ωB97X-D3(BJ) predicts that gaseous AlCl(NEt2) (name: chloro(diethylamido)aluminium) has a Al-Cl distance of 2.124 Å, a Al-N distance of 1.783 Å and a Cl-Al-N angle of 115 degrees.

ωB97X-D3(BJ) gives the transition state of the gas-phase ligand exchange MoOCl4 + AlI3 → MoOCl3I + AlClI2 (singlet path) a Al-Cl distance (forming bond) of 2.13 Å and a Al-Cl Mayer bond order (forming bond) of 1.06.

ωB97X-D3(BJ) predicts that the pre-reactive complex for gas-phase ligand exchange between RhCl3 and AlI3 to form RhCl2I and AlClI2 (spin singlet) has a Al-Cl distance (bond that the reaction forms) of 2.45 Å and a Al-Cl Mayer bond order (bond that the reaction forms) of 0.44.

ωB97X-D3(BJ) gives the pre-reaction complex of the gas-phase insertion Al(CH3)2Cl + SiF2 → Al(SiClF2)(CH3)2 (spin singlet) a Al-Cl distance (bond that the reaction breaks) of 2.29 Å, a Al-Cl Mayer bond order (bond that the reaction breaks) of 0.63, a Al-Si distance (bond that the reaction forms) of 3.05 Å, a Al-Si Mayer bond order (bond that the reaction forms) of 0.05, a Si-Cl distance (bond that the reaction forms) of 2.40 Å and a Si-Cl Mayer bond order (bond that the reaction forms) of 0.61.

ωB97X-D3(BJ) gives gaseous AlCl3(py)⁻ (doublet, anion of: trichloro(pyridine)aluminium) a Al-Cl distance (center to ligand) of 2.152 Å, a Al-N distance of 1.857 Å, a smallest Cl-Al-Cl angle of 108 degrees, a largest Cl-Al-Cl angle of 111 degrees, a smallest Cl-Al-N angle of 109 degrees and a largest Cl-Al-N angle of 110 degrees.

ωB97X-D3(BJ) predicts that the pre-reactive complex for gas-phase ligand exchange between InCl3 and Al(C2H5)3 to form In(C2H5)Cl2 and Al(C2H5)2Cl (spin singlet) has a Al-Cl distance (bond that the reaction forms) of 2.50 Å and a Al-Cl Mayer bond order (bond that the reaction forms) of 0.38.

ωB97X-D3(BJ) gives the product complex of the gas-phase ligand exchange SiH2Cl2 + AlH3 → SiH3Cl + AlH2Cl (singlet) a Al-Cl distance (bond that the reaction forms) of 2.14 Å and a Al-Cl Mayer bond order (bond that the reaction forms) of 1.04.

ωB97X-D3(BJ) predicts that the pre-reactive complex for gas-phase ligand exchange between SiCl(CH3)3 and Al(CH3)3 to form Si(CH3)4 and Al(CH3)2Cl (spin singlet) has a Al-Cl distance (bond that the reaction forms) of 2.57 Å and a Al-Cl Mayer bond order (bond that the reaction forms) of 0.30.